Calculated properties

Ho2Cu2In (#127) / r²SCAN / bulk elastic modulus 81 GPa
Zr2AgSn (#123) / r²SCAN / bulk elastic modulus 109 GPa